PBE gives monoclinic GaO3Sc (C2/m) (under biaxial strain of +2.4% in the (010) plane, other dimensions fixed) an average of the two in-plane principal stresses (tension taken as positive) of 7.229 GPa.
GFN1-xTB (tight binding) gives tetragonal C5TaTi4 (I4/mmm) (under biaxial strain of +1.6% in the (100) plane) an average of the two in-plane principal stresses (tension taken as positive) of 8.291 GPa.
PBEsol predicts that SrHfCu10 (P6/mmm) (-0.75% biaxial strain in the (10-10) plane) (remark: doubtful) has an average of the two in-plane principal stresses (tension taken as positive) of -1.562 GPa.
PBE predicts that CaWO4 (I41/a) (-2% biaxial strain in the (001) plane) has an average of the two in-plane principal stresses (tension taken as positive) of -3.438 GPa.
rev-vdW-DF2 predicts that trigonal Ga2Ge2Te5 (P-3m1) (under biaxial strain of +3% in the (0001) plane) has an average of the two in-plane principal stresses (tension taken as positive) of 1.748 GPa.
PBEsol gives rhombohedral In3O6Sc (R3) (under biaxial strain of +3% in the (0001) plane) an average of the two in-plane principal stresses (tension taken as positive) of 8.982 GPa.
PBEsol predicts that monoclinic O5WZr (Pm) (under biaxial strain of -4.5% in the (100) plane) has an average of the two in-plane principal stresses (tension taken as positive) of -9.825 GPa.
PBEsol predicts that orthorhombic AgAlCuPt (Pmmm) (under biaxial strain of -1% in the (001) plane) (remark: doubtful) has an average of the two in-plane principal stresses (tension taken as positive) of -2.794 GPa.
optB88-vdW predicts that hexagonal AgZn3 (P-6m2) (under biaxial strain of +3.6% in the (0001) plane) has an average of the two in-plane principal stresses (tension taken as positive) of 2.942 GPa.
PBEsol gives monoclinic GeN8Si5 (Pm) (under biaxial strain of +1.6% in the (001) plane) an average of the two in-plane principal stresses (tension taken as positive) of 6.801 GPa.
PBEsol gives orthorhombic AuCuIn8 (C222) (under biaxial strain of -4.5% in the (001) plane, other dimensions fixed) an average of the two in-plane principal stresses (tension taken as positive) of -7.795 GPa.
PBE gives orthorhombic BaO6SrZr2 (Amm2) (under biaxial strain of -1.5% in the (010) plane) an average of the two in-plane principal stresses (tension taken as positive) of -4.598 GPa.
PBE gives CsCl-type CuZr (under biaxial strain of +0.75% in the (001) plane) (remark: doubtful) an average of the two in-plane principal stresses (tension taken as positive) of 0.240 GPa.
r²SCAN predicts that CuSn4 (Ccce) (+3% biaxial strain in the (010) plane) has an average of the two in-plane principal stresses (tension taken as positive) of 1.857 GPa.
SCAN gives RhCu (P-6m2) (-1% biaxial strain in the (0001) plane) an average of the two in-plane principal stresses (tension taken as positive) of -4.372 GPa.
WC gives tetragonal AlGaN2 (P4/mmm) (under biaxial strain of +1.6% in the (001) plane, other dimensions fixed) (remark: doubtful) an average of the two in-plane principal stresses (tension taken as positive) of 8.110 GPa.
r²SCAN gives rhombohedral Au4BiIn (R3) (under biaxial strain of -4.5% in the (0001) plane) an average of the two in-plane principal stresses (tension taken as positive) of -6.892 GPa.
r²SCAN gives monoclinic N3Sc2Y (C2/m) (under biaxial strain of +3% in the (100) plane) an average of the two in-plane principal stresses (tension taken as positive) of 12.15 GPa.
PBE predicts that Cu6In3Al2GaO12 (P-31m) (+2% biaxial strain in the (0001) plane, other dimensions held) (remark: doubtful) has an average of the two in-plane principal stresses (tension taken as positive) of 5.118 GPa.
PBE gives monoclinic Hg2Te3Zn (C2) (under biaxial strain of -2% in the (100) plane) an average of the two in-plane principal stresses (tension taken as positive) of -0.653 GPa.
PBEsol predicts that monoclinic Cu2InO4Sc (C2/m) (under biaxial strain of +3.6% in the (100) plane, other dimensions fixed) has an average of the two in-plane principal stresses (tension taken as positive) of 8.173 GPa.
WC gives antiperovskite Cu3NPd (under biaxial strain of +1.5% in the (110) plane) (remark: doubtful) an average of the two in-plane principal stresses (tension taken as positive) of 4.047 GPa.